Computed values

Q: What does B3LYP-D4/C-PCM give for the transition state in the aqueous cleavage of the Mo-O bond of MoO2(OH)-OMoO2OH (a cluster model of MoO3) by water (no further explicit waters, etchant at 1 mol/L, hydrolysis; at this point: Mo-O breaks)?
A: The length of the Mo–O bond to the leaving group is 3.070 Å and the absolute value of the imaginary frequency is 69 cm⁻¹.

Task: estimate the B3LYP-D4/C-PCM result for the second transition state of Mo-O bond breaking during aqueous etching of MoO3 with HF (modeled by the MoO2(OH)-OMoO2OH cluster) (2 further explicit waters, etchant at 1 mol/L, a path on which the metal first binds the new group; at this point: Mo-O breaks and H transfer).
Answer: length of the Mo–O bond to the leaving group 3.098 Å and absolute value of the imaginary frequency 110 cm⁻¹

Task: estimate the ωB97X-D3(BJ) result for the reactant complex of the gas-phase protolysis MoO2(acac)2 + HN(CH3)2 → MoO2(N(CH3)2)(acac) + Hacac (singlet; Hacac: acetylacetone (enol), acac: acetylacetonate).
Answer: Mo-O bond length (bond that breaks during the reaction) 1.94 Å, Mo-O Mayer bond order (bond broken by the reaction) 0.76, H-N bond length (bond that breaks during the reaction) 1.03 Å, H-N Mayer bond order (bond broken by the reaction) 0.91, r_Mo–N (bond formed during the reaction) 2.36 Å and Mo–N Mayer BO (bond made in the reaction) 0.39

Task: estimate the ωB97X-D3(BJ) result for the gas-phase protolysis MoO2(OH)Br + H2O → MoO2(OH)2 + HBr.
Answer: interatomic distance R(Mo-O) of the newly created bond in the first product 1.87 Å, Mayer bond order of the new Mo-O bond in the first product 0.94, first product's Hirshfeld charge on molybdenum 1.02 e, r_H–Br (new bond in product 2) 1.42 Å and Mayer bond order between the newly bonded H and Br atoms in the second product 0.99